Simulation summary

According to GGA-PBEsol, orthorhombic NaLiC12 (space group Immm, #71) has a logarithmic average phonon frequency ω_log of 84.9 meV, a clean-limit London penetration depth of 43 nm, a superconducting coherence length in the clean limit of 1044 nm, a superconducting gap anisotropy on the Fermi surface of 24 % and a λ⟨ω²⟩ of 6400 meV².
According to r²SCAN, orthorhombic MgAl (space group Pmma, #51) (spin-orbit: if heavy) has a logarithmic average phonon frequency ω_log of 21.1 meV, a clean-limit λL (r2SCAN, SOC-corrected where applicable) of 27 nm, a clean-limit coherence length (r2SCAN, with any SOC correction) of 2299 nm and a product λ⟨ω²⟩ of EPC constant and mean square phonon frequency in r2SCAN, with any SOC correction of 252 meV².
According to GGA-PBEsol, cubic La3Al (space group Pm-3m, #221) has a logarithmic average phonon frequency ω_log of 7.4 meV, a clean-limit London penetration depth of 72 nm, a superconducting coherence length in the clean limit of 16 nm, a superconducting gap anisotropy on the Fermi surface of 20 % and a λ⟨ω²⟩ of 124 meV².
According to GGA-PBEsol, cubic ZrB12 (space group Fm-3m, #225) has a logarithmic average phonon frequency ω_log of 23.7 meV, a clean-limit London penetration depth of 38 nm, a superconducting coherence length in the clean limit of 331 nm, a superconducting gap anisotropy on the Fermi surface of 10 % and a λ⟨ω²⟩ of 1174 meV².
At the GGA-PBEsol level, trigonal Ba3SrSi8 (space group P-3m1, #164) shows a logarithmic average phonon frequency ω_log of 20.7 meV and a λ⟨ω²⟩ of 243 meV².
At the GGA-PBEsol level, LaRh3B2 (space group P6/mmm) shows a logarithmic average phonon frequency ω_log of 15.9 meV, a clean-limit London penetration depth of 50 nm, a superconducting coherence length in the clean limit of 86 nm, a superconducting gap anisotropy on the Fermi surface of 78 % and a λ⟨ω²⟩ of 515 meV².
According to GGA-PBEsol, hexagonal NbTcSi (space group P-62m, #189) has a logarithmic average phonon frequency ω_log of 20.2 meV, a clean-limit London penetration depth of 97 nm, a superconducting coherence length in the clean limit of 11 nm, a superconducting gap anisotropy on the Fermi surface of 37 % and a λ⟨ω²⟩ of 536 meV².